DFT results

Formula & Symmetry & Case & expt. & Method & Remark & Result \\
\hline
YbAlB$_4$ & No. 55 & - & - & DFT (r2SCAN) & - & formation energy -0.51 eV per atom \\
rhombohedral BiI3 & R-3 & - & - & r²SCAN+rVV10, averaged at 300 K & - & avg. m$_h$* 1.94 m_0 \\
CsBi3Se5 & Pnma & - & - & r²SCAN+rVV10 & - & net spin moment 0.00 μB/atom \\
Cd2ZnTeO6 & P21/c & - & - & r²SCAN+rVV10 & without LO-TO splitting & highest-frequency Γ mode without LO–TO splitting 703 cm^-1 \\
Os$_2$Au$_3$Al$_3$ & No. 123 & - & - & phonons alone in r²SCAN, at 300 K & - & electron mean free path λ at room temperature (r2SCAN) 11.8 nm \\
NaSb & No. 123 & wavelength: 288, thickness: 10 & - & DFT (r2SCAN) & - & minimum plasma energy over polarizations 2.87 eV; second-largest principal plasma energy ħω_p as a fraction of the largest 1; photon-energy span of the optically clear window above the lowest-lying plasmon mode 0.28 eV; R(288 nm) 45 %; quasi-static Q$_{LSPR}$ (−ε$_1$/ε$_2$) at 288 nm 0.00; CIELAB L* 87 \\
NbO$_2$Cl & No. 11 & - & - & r²SCAN+rVV10 & - & formation energy -2.52 eV per atom \\
KHfF$_5$ & No. 62 & - & - & DFT (r2SCAN) & - & cell volume per atom 16.3 Å3/atom \\
δ-Pd$_2$Al$_3$ & No. 164 & - & density = 6.132 g/cm³ (X-ray) & DFT (r2SCAN) & - & D$_{calc}$ 6.10 g cm⁻³; signed distance to the hull of all other phases (positive above) -53 meV per atom; total density of states (TDOS) at E$_F$ 0.22 per eV per atom \\
B1 ZnO & - & temperature: 300, bands: hse06, carriers: electrons, doping: 19 & - & phonons at Γ and the response to a field (r²SCAN) & - & static relative permittivity supplied to AMSET 24.4; effective polar phonon energy 67 meV \\
Tl$_2$O & No. 136 & - & - & r²SCAN with spin-orbit coupling & - & E$_{inv}$ (r2SCAN, negative for inverted bands) 0.59 eV \\
SrGa$_2$O$_4$ & No. 182 & - & SrGa2O4 (phase not stated): optical gap = 4.7 eV (optical absorption) & hybrid DFT (HSE06) & - & calculated energy gap 4.38 eV \\